Relaxed structures from a DFT study of Zn on Ge's site at the perfect screw dislocation in Ge (Fd-3m)

They can include metastable forms and reference structures, such as a clean host or a free molecule. Learned potentials proposed many of the starting structures, and made any amorphous part.

The defect in the dipole's cell (Ge575Zn, charge +2), relaxed in r2SCAN:
576
Lattice="21.2816 -19.7002 2.0054 20.7081 19.7002 -2.014 0 0 16.0607" pbc="T T T"
Ge 30.176 10.25 -1.011
Ge 27.843 9.476 -0.783
Ge 13.867 6.905 -0.657
Ge 13.871 9.365 -0.724
Ge 25.521 6.208 -0.586
Ge 16.188 10.206 -0.587
Ge 23.179 10.28 -0.577
Ge 16.186 12.668 -0.554
Ge 25.491 13.588 -0.615
Ge 18.556 6.138 -0.492
Ge 20.871 6.98 -0.485
Ge 20.86 9.441 -0.531
Ge 23.171 12.744 -0.521
Ge 18.501 13.507 -0.48
Ge 18.589 3.68 -0.339
Ge 18.478 15.967 -0.341
Ge 20.783 16.821 -0.321
Ge 20.719 19.278 -0.06
Ge 16.448 0.382 -0.026
Ge 40.813 0.405 -0.005
Ge 14.189 -0.47 0.054
Ge 5.839 0.471 0.084
Ge 30.091 0.56 0.226
Ge 25.764 -3.647 0.434
Ge 14.117 -2.935 0.38
Ge 5.714 2.922 0.376
Ge 36.068 3.623 0.386
Ge 33.755 2.753 0.51
Ge 28.075 -2.779 0.601
Ge 8.045 3.675 0.634
Ge 11.828 -6.294 0.747
Ge 11.837 -3.874 0.671
Ge 8.044 6.156 0.739
Ge 30.453 -6.951 0.893
Ge 31.358 6.97 0.868
Ge 31.364 9.43 0.947
Ge 30.456 -9.425 0.966
Ge 10.357 9.426 1.016
Ge 9.475 -6.989 1.081
Ge 10.358 6.956 1.096
Ge 32.773 -6.163 1.232
Ge 29.008 6.27 1.199
Ge 12.694 10.197 1.238
Ge 32.767 -3.685 1.336
Ge 28.995 3.853 1.269
Ge 26.68 10.285 1.275
Ge 26.677 12.754 1.341
Ge 7.067 -2.774 1.436
Ge 12.753 2.802 1.407
Ge 15.051 6.108 1.398
Ge 24.363 7.003 1.446
Ge 17.362 9.403 1.437
Ge 24.354 9.464 1.416
Ge 15.01 13.484 1.442
Ge 26.696 2.939 1.534
Ge 22.045 6.165 1.53
Ge 17.371 6.942 1.49
Ge 19.68 10.241 1.476
Ge 19.67 12.701 1.522
Ge 21.983 13.543 1.509
Ge 4.753 -3.642 1.559
Ge 35.101 -2.937 1.583
Ge 15.072 3.646 1.554
Ge 10.756 -0.566 1.68
Ge 19.764 2.857 1.702
Ge 22.072 3.705 1.676
Ge 21.953 16.002 1.658
Ge 34.987 -0.487 1.867
Ge 17.541 -0.45 2.041
Ge 24.435 -0.371 2.006
Ge 2.292 0.439 1.984
Ge 12.971 0.373 1.97
Ge 19.844 0.403 1.991
Ge 37.303 0.375 1.974
Ge 26.7 0.525 1.969
Ge 6.976 -0.339 2.116
Ge 20.039 -16.839 2.271
Ge 22.344 -15.983 2.294
Ge 22.264 -3.68 2.321
Ge 17.599 -2.907 2.287
Ge 37.253 2.823 2.348
Ge 22.321 -13.523 2.436
Ge 19.962 -6.99 2.447
Ge 15.29 -3.751 2.389
Ge 24.58 -2.823 2.387
Ge 4.543 3.741 2.389
Ge 17.656 -12.761 2.473
Ge 24.635 -12.681 2.516
Ge 17.65 -10.297 2.531
Ge 19.969 -9.453 2.489
Ge 15.303 -6.209 2.527
Ge 22.279 -6.144 2.463
Ge 15.336 -13.608 2.565
Ge 24.634 -10.218 2.553
Ge 26.957 -6.91 2.638
Ge 10.626 -2.893 2.617
Ge 32.54 3.629 2.634
Ge 12.988 -9.495 2.732
Ge 26.949 -9.373 2.699
Ge 12.99 -7.045 2.742
Ge 29.283 -6.091 2.842
Ge 29.279 -3.597 2.766
Ge 30.061 0.528 2.818
Ge 9.201 3.012 2.766
Ge 32.548 6.098 2.797
Ge 9.104 0.601 3.05
Ge 30.178 10.26 3.01
Ge 33.977 -7.048 3.237
Ge 8.302 -6.132 3.158
Ge 30.2 2.931 3.169
Ge 11.548 6.119 3.173
Ge 8.317 -3.657 3.283
Ge 11.552 3.647 3.319
Ge 27.85 7.008 3.269
Ge 13.863 9.4 3.297
Ge 27.848 9.471 3.262
Ge 31.619 -2.882 3.366
Ge 13.872 6.934 3.364
Ge 16.188 10.215 3.429
Ge 23.174 10.271 3.436
Ge 25.486 13.574 3.387
Ge 18.548 6.131 3.521
Ge 25.529 6.187 3.452
Ge 20.865 6.972 3.527
Ge 20.855 9.433 3.482
Ge 16.18 12.676 3.461
Ge 23.168 12.734 3.49
Ge 18.495 13.515 3.537
Ge 36.279 -3.756 3.586
Ge 3.547 -2.839 3.626
Ge 16.264 2.82 3.62
Ge 25.555 3.724 3.573
Ge 38.586 -2.912 3.686
Ge 23.244 2.886 3.702
Ge 18.577 3.67 3.671
Ge 18.471 15.976 3.677
Ge 20.776 16.825 3.7
Zn 28.006 -0.362 3.847
Ge 38.534 -0.453 3.93
Ge 3.381 -0.393 3.983
Ge 21.013 -0.419 4.025
Ge 16.31 0.373 3.996
Ge 23.302 0.43 3.997
Ge 33.974 0.364 4.003
Ge 40.834 0.401 3.983
Ge 20.696 19.28 3.983
Ge 13.99 -0.485 4.104
Ge 5.638 0.459 4.065
Ge 23.52 -16.806 4.276
Ge 18.858 -16.027 4.311
Ge 18.769 -3.727 4.31
Ge 21.077 -2.874 4.293
Ge 31.746 -0.543 4.256
Ge 18.792 -6.186 4.447
Ge 14.113 -2.935 4.393
Ge 5.712 2.924 4.394
Ge 36.059 3.644 4.415
Ge 18.832 -13.565 4.461
Ge 25.807 -13.499 4.527
Ge 21.148 -12.719 4.453
Ge 21.14 -10.256 4.5
Ge 23.46 -9.415 4.546
Ge 16.476 -7.026 4.522
Ge 23.455 -6.95 4.496
Ge 25.799 -3.631 4.456
Ge 14.166 -12.788 4.618
Ge 16.48 -9.486 4.553
Ge 25.774 -6.106 4.606
Ge 11.78 -3.689 4.648
Ge 33.743 2.791 4.556
Ge 28.127 -12.683 4.704
Ge 14.166 -10.332 4.691
Ge 28.127 -10.223 4.72
Ge 11.783 -6.169 4.749
Ge 28.098 -2.725 4.694
Ge 7.991 3.86 4.689
Ge 8 6.282 4.77
Ge 30.46 -6.976 4.904
Ge 31.353 6.933 4.868
Ge 30.455 -9.442 4.974
Ge 10.361 9.433 5.033
Ge 31.355 9.404 4.955
Ge 9.468 -6.972 5.108
Ge 10.354 6.97 5.105
Ge 32.816 -6.293 5.232
Ge 29.04 6.113 5.22
Ge 32.828 -3.872 5.305
Ge 29.04 3.621 5.297
Ge 12.692 10.21 5.282
Ge 26.663 10.306 5.287
Ge 7.077 -2.817 5.417
Ge 15.049 6.093 5.41
Ge 24.348 9.464 5.43
Ge 26.661 12.765 5.36
Ge 12.763 2.764 5.454
Ge 22.036 6.165 5.544
Ge 17.37 6.936 5.505
Ge 24.352 7 5.46
Ge 17.362 9.4 5.45
Ge 19.682 10.24 5.49
Ge 19.674 12.702 5.533
Ge 15.011 13.484 5.466
Ge 21.991 13.546 5.521
Ge 4.759 -3.664 5.56
Ge 35.108 -2.943 5.597
Ge 26.717 2.831 5.566
Ge 15.079 3.624 5.573
Ge 9.071 0.553 5.693
Ge 19.755 2.857 5.713
Ge 22.063 3.705 5.683
Ge 21.964 16.009 5.668
Ge 35.184 -0.48 5.926
Ge 26.832 0.337 5.861
Ge 17.539 -0.455 6.006
Ge 6.858 -0.388 5.98
Ge 24.5 -0.393 6.033
Ge 19.823 0.402 5.977
Ge 37.44 0.375 5.998
Ge 12.853 0.328 6.134
Ge 2.287 0.436 6.051
Ge 20.043 -16.844 6.281
Ge 22.349 -15.994 6.305
Ge 22.245 -3.695 6.336
Ge 17.589 -2.91 6.292
Ge 22.323 -13.533 6.449
Ge 15.283 -3.758 6.406
Ge 24.553 -2.849 6.388
Ge 37.272 2.818 6.353
Ge 4.538 3.74 6.402
Ge 17.655 -12.755 6.492
Ge 24.638 -12.693 6.531
Ge 17.648 -10.295 6.548
Ge 19.965 -9.454 6.507
Ge 19.955 -6.996 6.466
Ge 15.299 -6.218 6.533
Ge 22.271 -6.154 6.479
Ge 15.338 -13.597 6.593
Ge 24.629 -10.233 6.568
Ge 26.948 -6.956 6.647
Ge 9.201 2.878 6.636
Ge 12.977 -9.504 6.717
Ge 26.953 -9.423 6.708
Ge 12.978 -7.041 6.707
Ge 29.272 -3.711 6.719
Ge 32.5 3.622 6.689
Ge 10.628 -3.02 6.779
Ge 32.522 6.098 6.821
Ge 29.277 -6.17 6.864
Ge 31.705 -0.623 6.916
Ge 30.174 10.243 7.017
Ge 10.725 -0.61 7.066
Ge 8.28 -6.129 7.183
Ge 31.616 -3.034 7.23
Ge 11.528 6.112 7.181
Ge 27.841 7.007 7.227
Ge 27.841 9.464 7.243
Ge 33.973 -7.033 7.3
Ge 8.278 -3.658 7.332
Ge 30.186 2.852 7.345
Ge 11.511 3.638 7.302
Ge 13.87 9.364 7.306
Ge 25.531 6.166 7.445
Ge 13.866 6.905 7.373
Ge 16.187 10.206 7.443
Ge 25.49 13.588 7.414
Ge 18.554 6.138 7.538
Ge 20.87 6.979 7.544
Ge 20.859 9.44 7.499
Ge 23.178 10.279 7.452
Ge 16.186 12.668 7.476
Ge 23.171 12.744 7.509
Ge 18.5 13.508 7.55
Ge 36.279 -3.757 7.601
Ge 3.568 -2.841 7.63
Ge 16.281 2.827 7.646
Ge 25.547 3.694 7.573
Ge 38.583 -2.911 7.712
Ge 23.231 2.879 7.707
Ge 18.587 3.679 7.689
Ge 18.479 15.968 7.689
Ge 20.784 16.823 7.71
Ge 33.833 0.312 7.867
Ge 38.533 -0.457 7.998
Ge 3.521 -0.392 8.005
Ge 20.969 -0.426 8.024
Ge 27.82 -0.416 8.036
Ge 16.448 0.381 8.003
Ge 23.264 0.422 7.98
Ge 40.813 0.405 8.025
Ge 20.72 19.278 7.97
Ge 14.19 -0.47 8.083
Ge 5.839 0.471 8.114
Ge 23.513 -16.805 8.302
Ge 18.867 -16.021 8.321
Ge 18.754 -3.728 8.323
Ge 21.059 -2.88 8.303
Ge 30.044 0.528 8.293
Ge 14.116 -2.936 8.41
Ge 5.713 2.921 8.407
Ge 36.065 3.618 8.418
Ge 18.838 -13.564 8.473
Ge 21.151 -12.72 8.464
Ge 21.14 -10.262 8.513
Ge 16.463 -7.03 8.54
Ge 23.449 -6.962 8.51
Ge 18.778 -6.188 8.462
Ge 25.754 -3.666 8.454
Ge 33.752 2.748 8.542
Ge 25.807 -13.501 8.551
Ge 14.144 -12.782 8.638
Ge 16.47 -9.491 8.57
Ge 23.456 -9.421 8.56
Ge 25.768 -6.128 8.613
Ge 28.08 -2.831 8.628
Ge 14.144 -10.313 8.706
Ge 11.837 -3.876 8.7
Ge 8.045 3.672 8.665
Ge 28.12 -12.668 8.77
Ge 28.124 -10.214 8.767
Ge 11.826 -6.298 8.776
Ge 8.043 6.152 8.771
Ge 30.466 -6.99 8.928
Ge 31.351 6.961 8.896
Ge 30.463 -9.453 9
Ge 31.359 9.424 8.977
Ge 9.474 -6.993 9.11
Ge 10.359 6.949 9.13
Ge 10.359 9.415 9.054
Ge 28.999 6.262 9.229
Ge 32.778 -6.176 9.262
Ge 28.989 3.84 9.296
Ge 12.695 10.191 9.27
Ge 26.681 10.283 9.3
Ge 32.776 -3.696 9.355
Ge 12.752 2.804 9.438
Ge 15.05 6.109 9.428
Ge 24.356 9.46 9.438
Ge 26.678 12.753 9.369
Ge 7.067 -2.774 9.466
Ge 17.37 6.943 9.52
Ge 24.364 6.993 9.466
Ge 17.362 9.403 9.467
Ge 19.679 10.242 9.506
Ge 15.011 13.482 9.473
Ge 21.982 13.546 9.538
Ge 4.754 -3.642 9.589
Ge 35.106 -2.941 9.612
Ge 26.709 2.901 9.598
Ge 15.071 3.646 9.584
Ge 22.044 6.162 9.558
Ge 19.669 12.702 9.552
Ge 10.756 -0.566 9.71
Ge 19.761 2.854 9.731
Ge 22.07 3.701 9.703
Ge 21.953 16.004 9.688
Ge 34.988 -0.489 9.895
Ge 24.374 -0.405 10.039
Ge 2.292 0.44 10.013
Ge 12.972 0.374 10
Ge 19.834 0.401 10.025
Ge 26.634 0.439 9.963
Ge 37.304 0.372 10.004
Ge 17.535 -0.453 10.074
Ge 6.976 -0.339 10.147
Ge 20.038 -16.84 10.3
Ge 22.342 -15.984 10.324
Ge 22.236 -3.7 10.345
Ge 17.594 -2.911 10.318
Ge 15.286 -3.754 10.42
Ge 24.544 -2.851 10.397
Ge 37.256 2.821 10.378
Ge 4.542 3.741 10.419
Ge 22.319 -13.525 10.466
Ge 17.652 -12.767 10.504
Ge 24.633 -12.685 10.547
Ge 19.963 -9.461 10.52
Ge 19.953 -7.001 10.477
Ge 22.267 -6.158 10.492
Ge 15.333 -13.612 10.596
Ge 17.645 -10.304 10.561
Ge 24.631 -10.224 10.584
Ge 15.299 -6.213 10.558
Ge 10.627 -2.894 10.646
Ge 26.947 -9.382 10.728
Ge 26.955 -6.924 10.665
Ge 32.545 3.633 10.673
Ge 12.984 -9.501 10.763
Ge 12.987 -7.049 10.773
Ge 29.309 -3.663 10.753
Ge 9.2 3.01 10.797
Ge 32.545 6.103 10.827
Ge 29.294 -6.135 10.869
Ge 30.1 0.58 10.94
Ge 30.178 10.263 11.039
Ge 9.104 0.6 11.082
Ge 8.302 -6.132 11.186
Ge 30.196 2.99 11.222
Ge 11.548 6.118 11.207
Ge 33.981 -7.055 11.267
Ge 8.317 -3.657 11.313
Ge 27.848 7.016 11.296
Ge 13.863 9.399 11.33
Ge 27.847 9.476 11.291
Ge 31.626 -2.907 11.386
Ge 11.552 3.646 11.352
Ge 13.872 6.932 11.396
Ge 25.487 13.575 11.416
Ge 18.547 6.13 11.55
Ge 25.526 6.193 11.477
Ge 20.856 9.433 11.51
Ge 16.189 10.214 11.46
Ge 23.174 10.274 11.46
Ge 16.18 12.675 11.494
Ge 23.168 12.735 11.516
Ge 36.28 -3.758 11.618
Ge 16.262 2.819 11.649
Ge 25.545 3.733 11.602
Ge 20.865 6.972 11.556
Ge 18.495 13.515 11.568
Ge 38.587 -2.913 11.717
Ge 3.547 -2.837 11.656
Ge 23.238 2.886 11.734
Ge 18.576 3.67 11.7
Ge 18.47 15.977 11.709
Ge 20.776 16.825 11.731
Ge 27.976 -0.345 11.906
Ge 38.539 -0.453 11.959
Ge 3.381 -0.393 12.013
Ge 16.309 0.373 12.029
Ge 23.286 0.433 12.035
Ge 33.972 0.368 12.026
Ge 40.837 0.402 12.012
Ge 20.697 19.28 12.014
Ge 13.988 -0.486 12.136
Ge 21.002 -0.423 12.06
Ge 5.638 0.46 12.096
Ge 23.52 -16.807 12.306
Ge 18.859 -16.028 12.341
Ge 18.766 -3.73 12.341
Ge 21.073 -2.878 12.324
Ge 31.762 -0.58 12.306
Ge 14.114 -2.936 12.424
Ge 5.711 2.924 12.424
Ge 36.066 3.643 12.447
Ge 18.833 -13.566 12.491
Ge 21.148 -12.719 12.483
Ge 21.141 -10.257 12.53
Ge 23.454 -6.951 12.524
Ge 18.79 -6.189 12.478
Ge 25.747 -3.639 12.47
Ge 25.806 -13.501 12.557
Ge 14.164 -12.79 12.649
Ge 16.478 -9.489 12.584
Ge 23.459 -9.414 12.576
Ge 16.475 -7.028 12.553
Ge 25.774 -6.108 12.628
Ge 28.064 -2.776 12.601
Ge 33.75 2.796 12.589
Ge 28.126 -12.684 12.734
Ge 14.164 -10.333 12.723
Ge 11.779 -3.688 12.679
Ge 7.99 3.861 12.72
Ge 28.127 -10.227 12.752
Ge 11.783 -6.168 12.779
Ge 8 6.282 12.8
Ge 30.464 -6.985 12.943
Ge 31.359 6.948 12.901
Ge 30.455 -9.446 13.009
Ge 31.359 9.414 12.986
Ge 9.468 -6.97 13.138
Ge 10.353 6.973 13.139
Ge 10.36 9.436 13.069
Ge 32.82 -6.301 13.262
Ge 32.829 -3.881 13.339
Ge 29.046 3.673 13.346
Ge 29.042 6.149 13.257
Ge 12.691 10.21 13.315
Ge 26.663 10.312 13.318
Ge 7.078 -2.816 13.447
Ge 15.05 6.093 13.441
Ge 26.661 12.768 13.39
Ge 12.763 2.763 13.485
Ge 17.371 6.935 13.536
Ge 24.348 7.018 13.483
Ge 17.364 9.399 13.481
Ge 24.345 9.475 13.454
Ge 19.683 10.239 13.52
Ge 15.011 13.485 13.498
Ge 4.76 -3.664 13.589
Ge 35.107 -2.942 13.626
Ge 26.713 2.914 13.616
Ge 15.08 3.624 13.605
Ge 22.037 6.169 13.573
Ge 19.675 12.702 13.563
Ge 21.993 13.545 13.551
Ge 9.07 0.554 13.725
Ge 19.753 2.858 13.742
Ge 22.061 3.71 13.716
Ge 21.964 16.008 13.698
Ge 35.188 -0.477 13.947
Ge 26.841 0.47 13.932
Ge 17.538 -0.455 14.04
Ge 6.857 -0.388 14.01
Ge 24.519 -0.385 14.044
Ge 19.824 0.404 14.013
Ge 37.444 0.375 14.026
Ge 2.288 0.437 14.082
Ge 12.853 0.329 14.165
Ge 20.046 -16.843 14.311
Ge 22.351 -15.992 14.335
Ge 17.594 -2.909 14.325
Ge 15.285 -3.756 14.438
Ge 22.255 -3.684 14.366
Ge 24.568 -2.832 14.427
Ge 37.278 2.82 14.385
Ge 4.54 3.742 14.433
Ge 22.326 -13.532 14.48
Ge 17.658 -12.754 14.522
Ge 19.97 -9.45 14.537
Ge 19.963 -6.99 14.496
Ge 22.28 -6.145 14.51
Ge 15.341 -13.595 14.623
Ge 24.64 -12.689 14.561
Ge 17.653 -10.292 14.578
Ge 24.632 -10.229 14.598
Ge 15.303 -6.216 14.564
Ge 12.981 -9.497 14.747
Ge 26.956 -9.412 14.736
Ge 12.98 -7.036 14.738
Ge 26.949 -6.945 14.675
Ge 29.262 -3.648 14.743
Ge 9.201 2.879 14.666
Ge 32.51 3.638 14.716
Ge 10.629 -3.018 14.81
Ge 29.27 -6.122 14.874
Ge 31.726 -0.618 14.931
Ge 32.53 6.111 14.852
Ge 10.724 -0.609 15.098
Ge 8.281 -6.126 15.214
Ge 11.528 6.112 15.212
Ge 33.972 -7.032 15.335
Ge 31.621 -3.022 15.259
Ge 11.512 3.638 15.334
Ge 27.841 7.027 15.267
Ge 8.278 -3.657 15.363
Ge 30.2 2.882 15.372
Ge 36.276 -3.756 15.632
Ge 25.53 3.761 15.603
Ge 38.58 -2.91 15.743
Ge 3.569 -2.842 15.661
Ge 16.283 2.828 15.676
Ge 23.232 2.89 15.739
Ge 33.847 0.318 15.893
Ge 38.532 -0.455 16.027
Ge 3.521 -0.392 16.035
Ge 23.3 0.435 16.009
Ge 20.99 -0.417 16.052
Ge 27.847 -0.347 16.077
Ge 23.515 -16.804 16.332
Ge 21.078 -2.87 16.339
Ge 18.871 -16.02 16.352
Ge 18.766 -3.719 16.355
Ge 18.841 -13.561 16.504
Ge 21.154 -12.716 16.494
Ge 21.145 -10.256 16.543
Ge 23.457 -6.952 16.542
Ge 18.787 -6.181 16.493
Ge 25.809 -13.498 16.581
Ge 16.476 -9.485 16.6
Ge 23.461 -9.413 16.589
Ge 16.47 -7.023 16.57
Ge 25.776 -6.112 16.643
Ge 14.151 -12.773 16.667
Ge 14.15 -10.305 16.736
Ge 28.121 -12.661 16.8
Ge 28.124 -10.205 16.796
